Calculated properties

formula; space group; system; theory; near-Fermi-level density of states (DOS, window half-width ≈ 0.4 eV) [states/eV per atom]
Hf4C2AsTe; #187; N substitutional on C, substitution level 1/8; r2SCAN; 0.254
hafnium tantalum vanadium carbide Hf2Ta3V2C7; #160; -; optB88-vdW; 0.368